DFT results

Crystal & Space group & Case & Functional & E$_{vac}$ − E$_{CBM}$ [eV] \\
\hline
CoTiRhSe$_{4}$ & Cm, #8 & (010) facet, 5.2 Å slab & r2SCAN & 4.93 \\
Mg$_{2}$ZnS$_{2}$Se & Cmc2$_{1}$, #36 & (110) facet, 6.0 Å slab & r²SCAN+D3(BJ)-ATM+SOC & 3.00 \\
LaInOSe2 & P4/nmm & (100) surface, 6.1 Å film & r2SCAN & 3.28 \\
Na$_{2}$InGaSe$_{4}$ & I$\bar{4}$, #82 & (100) facet, 13.4 Å slab & r2SCAN & 4.10 \\
SnTaO3 & C2 & (100) surface, 10.3 Å film & HSE06 & 4.63 \\
Sr3CaS4 & P4/mmm & (110) surface, 8.8 Å film & AM05 & 1.52 \\
RbNaCdO2 & - & (001) film, about 7 Å thick (on the ordered crystal's own axes), with Cs for the outermost Rb & HSE06 & 1.57 \\
ZrSn$_{2}$S$_{4}$Se$_{2}$ & C2/m, #12 & 2D sheet, 1-layer slab & HSE06+D3 & 5.38 \\
Zn2AlNO2 & Cmc21 & (100) surface, 9.5 Å film & TM & 3.60 \\
K$_{2}$SrCd$_{2}$O$_{4}$ & C2/m, #12 & (010) facet, 5.6 Å slab & r²SCAN+D3(BJ)-ATM & 2.12 \\
HgGeSe & P3m1, #156 & (11$\bar{2}$0) facet, 5.9 Å slab & MS0 & 3.77 \\
(100)-oriented RbLi₂F₃ surface & I4/mmm & 9.6 Å film & HSE06 & 0.76 \\
Hf$_{3}$SnSe$_{8}$ & P2/m, #10 & 2D sheet, 1-layer slab & HISS & 5.72 \\
Ba2MgAsSb & Cmc21 & (100) surface, 4.7 Å film & r2SCAN & 1.25 \\
Cs2AgAuTe2 & P-6m2 & (11-20) surface, 9.5 Å film & HSE06 & 1.96 \\
PbSnS$_{2}$ & C2/m, #12 & (010) facet, 4.1 Å slab & r2SCAN & 3.19 \\